First-principles data

Calculations on the etch step CHF3(g) → CF2 (near the surface, with no covalent bond to it) + F (on 1 Al) + H (on 1 O) (CHF3 breaking its C-F bond) on bare a-Al2O3 (cell area 1.11 nm²) with r2SCAN+rVV10 (remark: one patch of a glass that a learned potential made; other bonds change too; charges from the smooth valence density) yield a Bader charge of the reacting O atom at the transition state of -1.53 e, a Bader charge of the reacting Al atom at the transition state of 2.49 e, a Bader charge of the reacting C atom at the transition state of 1.45 e and a Bader charge of the reacting F atom at the transition state of -0.74 e.

Calculations on a complex of P replacing Si and P replacing Si in hafnon (hafnium(IV) silicate) (charge -1, spin 1/2, about C1 symmetry, nucleus: P with 3 O at 1.55 to 1.58 Å and 1 P at 2.23 Å, part of the defect, 2.23 Å from the atom with the most spin) with PBEsol on HSE06 geometries (remark: this charge is never the stable one; the isotropic part lacks core polarization; in a test radical the isotropic part was over 25% off the all-electron value) yield an isotropic ³¹P hyperfine coupling a of 558 MHz and an axial ³¹P hyperfine coupling b (A∥ = a + 2b) of 24.6 MHz.

Calculations on Sn replacing Nb in tetragonal niobium nitride (Nb4N3) (space group I4/mmm) (most favorable crystallographically distinct site) with RPBE on r2SCAN geometries (remark: not checked against measurements) yield a solution energy (against bulk Sn and bulk Nb) of 4.19 eV.

Calculations on an O atom (of a hydroxyl; neighbours Ga at 1.89 Å (which has 4 O), Ga at 2.14 Å (5 O); H at 0.979 Å; 0.98 Å from the defect) at interstitial H (charge +1; as a hydroxyl; nearest metals Ga at 2.3 Å, Ga at 2.6 Å, Ga at 2.7 Å, Ga at 3.1 Å and Ga at 3.3 Å) in amorphous gallium zinc oxide with an atomic Ga:Zn ratio of 2:1 (broadened by 1 eV, energy scale aligned to the experimental peak of ZnO) with LAK with a full core hole on r2SCAN geometries (remark: such values missed their lab check; a learned potential made the glass; includes a lasting rearrangement of the glass) yield an onset of the O K-edge absorption (where the cross-section reaches 0.25 Mb) of 533.71 eV, a centroid of the O K-edge absorption (over 528 to 548 eV) of 539.31 eV, a peak energy of the O K-edge absorption (1st of 2 peaks) of 536.0 eV and a peak energy of the O K-edge absorption (2nd of 2 peaks) of 539.5 eV.

Calculations on Ag on C's site in C (space group Fd-3m) (charge -2, spin 1/2, about Cs symmetry, nucleus: C with 3 C at 1.47 to 1.49 Å and 1 Ag at 1.90 Å, 3.05 Å from the atom with the most spin, mean of 2 alike) with DD-PBE0 on HSE06 geometries yield an isotropic ¹³C hyperfine coupling a of 5.40 MHz, an axial ¹³C hyperfine coupling b (A∥ = a + 2b) of 8.89 MHz and a net spin on the atom (in its Voronoi cell) of 0.067 electrons.

With HSE06 at r2SCAN's lattice, we obtain for a complex of Hf replacing Al and a H interstitial defect in wurtzite aluminium nitride (space group P6_3mc) (defect charge -1, C1 point symmetry) a mean distance from H to 2 Al neighbours (for the defect's H) of 1.808 Å.

Calculations on Gd replacing Ga in β-gallia (space group C2/m) (1 × 10²⁰ charge-neutral defects per cm³ on octahedral gallium sites) with HSE06 (partly with r2SCAN force constants) + T-matrix and Boltzmann transport (remark: the same calculation in r2SCAN missed its lab check; the longest shear waves are probably too slow) yield a mean phonon-defect scattering rate (1 THz) of 0.64 ns⁻¹.

Calculations on tetragonal (P42/nmc) ZrO2 with Y on 6.25% of the cation sites and Mo on 3.12% of the cation sites (stress-free, one quasi-random Zr29Y2MoO64 cell) with HSE06 on r2SCAN+rVV10 geometries (remark: not checked against measurements) yield a calculated band gap (counting any defect levels) of 3.8 eV.

With r2SCAN+rVV10, we obtain for the ligand transfer F* + BCl3 → Cl* + BFCl2, which hands Cl to a top Hf atom (originally bonded to 6 F; already with 1 Cl in place of as many F) on HfF4(100) surface (1.52 nm² supercell) (remark: this method missed its lab check on barriers; a more strongly bound state lies off this path; no saddle was found) an overall barrier (largest rise from any state to a later one, desorption included) of 0.55 eV.

Calculations on an ordered monolayer of the thiol C6HF5S (R-SH → RS* + H*, R = pentafluorophenyl, H* on a surface anion) on ZrO2(-111) (monoclinic, clean surface) (3.38 molecules/nm², 3 per cell) with optB88-vdW on rev-vdW-DF2 geometries (remark: this kind of calculation missed its lab check; such changes were mostly too negative) yield a change in work function on coating (the step in the vacuum level, with no band bending) of 0.96 eV.

With RPBE, we obtain for the antiphase boundary on (3 1 0) with displacement vector 1/2[1 -1 1] in CsCl-type OsAl (remark: not checked against measurements) an antiphase boundary energy of 0.309 J/m².

With DLPNO-CCSD(T)/CBS//B3LYP-D4 plus ωB97M-V/SMD solvation, we obtain for the Si–O bond-breaking reaction of the SiO2 model cluster Si(OSiH3)(OH)2-OH with HF and HCl in water (1 M pre-complexed etchant, +3 explicit H2O, associative route, alternative to the lowest route found) (remark: this method missed its lab check) a Gibbs energy barrier at 25 °C (largest rise from the reactants or any minimum reached first) of 64.0 kJ/mol.